Simulation summary

| compound | case | method | remark | relative energy ΔE (vs. monoclinic film) [meV per formula unit] |
|---|---|---|---|---|
| Hf0.5Zr0.5O2 in the antipolar Pbca structure with a cation-site Si doping level of 6.25% | epitaxial constraint: polar phase (001), biaxial strain -1%, orientation of lowest energy for this phase, 1 SQS, Hf15Zr15Si2O64 | r2SCAN | not checked against measurements; the monoclinic phase is strongly distorted | 51.8 |